First-principles data

According to PBE0-D3(BJ)//ωB97X-D3(BJ) (ωB97X-V for some structures), the gas-phase oxidative addition MoCp(CO)(NO) + SiH4 → MoH(SiH3)Cp(CO)(NO) (remark: the same calculation in ωB97M-V missed its lab check on transition metals' reaction enthalpies; the bond is only partly broken in the product) has a ΔH_rxn at 298 K of -156.1 kJ mol⁻¹.

At the ωB97M-V/C-PCM//B3LYP-D4 level, hydrolytic Si–O cleavage facilitated by aqueous H₂PO₄⁻ in a SiF₃-OSiH₃ cluster representing SiO₂ (3 additional explicit water molecules, 1 M etchant, associative mechanism) (remark: this method missed its lab check) shows a Δ‡G at 25 °C (greatest increase from the reactants or any preceding local minimum, counting those off the path) of 53.3 kJ mol⁻¹ and a log₁₀(k_TST/s⁻¹) per bond (25 °C, [etchant] = 1 M) of 3.5.

According to DFT-HSE06, near-interface oxygen vacancy in a-Al₂O₃/a-InGa₃Zn₂O₈ (a-Al₂O₃ side of interface 2, d = 0.4 Å) (remark: one site in one model; a metastable level; a nearby site is lower; a lower state of another sort isn't counted; this method missed its lab check) has a +1/0 trap level above the valence band edge of amorphous InGa₃Zn₂O₈ of 2.74 eV.

At the ωB97M-V//ωB97X-D3(BJ) level, the gas-phase dissociation GeMe(OMe)3 → GeMe(OMe)2 + OCH3 (remark: not checked against measurements) shows a bond dissociation energy at 0 K of 3.91 eV.